First-principles data

Compound & Space group & System & Theory & Calculated band gap [eV] \\
\hline
Be$_{2}$SrNa$_{2}$F$_{8}$ & R$\bar{3}$m, rhombohedral & [11$\bar{2}$0]–[1$\bar{1}$00] shear strain: +3.6% & hybrid DFT (HSE06) & 9.4 \\
Co$_{8}$P$_{8}$Te$_{5}$Se$_{3}$ & P1, triclinic & - & evGW0@r2SCAN & 1.2 \\
Ga$_{4}$Au$_{3}$NiCa$_{2}$ & P$\bar{4}$m2, tetragonal & - & rVV10 & 0.0 \\
BaNa$_{4}$As$_{2}$ & R$\bar{3}$m, rhombohedral & (10$\bar{1}$0) biaxial strain, ε = +2% & HSE12 & 1.3 \\
Ca2ScNbO6 & Fm-3m & - & MS-PBEl & 3.1 \\
C$_{14}$H$_{14}$PtO$_{16}$ & P$\bar{1}$, triclinic & - & DD-r2SCANH & 4.5 \\
Hf2VTiO8 & C222 & - & optPBE-vdW & 0.0 \\
GaSbSe & Cm, monoclinic & pressure: 4 GPa & DD-RSH-CAM & 1.3 \\